Simulation summary

When an H atom (neighbours Ga at 1.70 Å (which has 4 O), In at 1.98 Å (5 O); nearest O at 2.39 and 2.56 Å) at an O vacancy holding two H (charge 0; as two H on metals; the missing O was bonded to 2 In and 2 Ga; nearest metals Ga at 1.8 Å, In at 2.1 Å, Ga at 2.4 Å, In at 2.5 Å and In at 3.6 Å) in amorphous InGaZnO4 (cooled at 270 K/ps) is calculated with LAK on r²SCAN geometries (remark: such values missed their lab check, which had only other elements; a learned potential made the glass), the C_Q (e²qQ/h) of ²H is 0.073 MHz and the quadrupolar asymmetry parameter η$_{Q}$ is 0.07.